DFT results

With DFT-r2SCAN, we obtain for Ta_Ti in orthorhombic ZrTi2N4 [Cmcm, orthorhombic] (1/12 substitution) a density of states within about 0.4 eV of the Fermi level of 0.067 states/eV per atom.